DFT results

Task: estimate the PBEsol result for Zr_Au at the 1/2⟨110⟩ edge dislocation in gold in Fm-3m, #225 (b = 1/2⟨110⟩, ξ ∥ ⟨112⟩, (111) glide plane, defect repeated periodically every 10.0 Å along the line).
Answer: shortest interatomic distance to Zr in the bulk crystal 2.88 Å and q_Löwdin(Zr), bulk -0.10 e